Crystal & Space group & System & Theory & Calculated largest spacing between adjacent energy levels near the Fermi level [eV] & Calculated energy gap between occupied and unoccupied states [eV] \\
\hline
In$_{3}$GaAl$_{2}$N$_{6}$ & P3m1 & neutral Al-on-In antisite defect (Al$_{In}$) (site 3 of 3), 36-atom supercell & PBE+D3 & 0.600 & 0.600 \\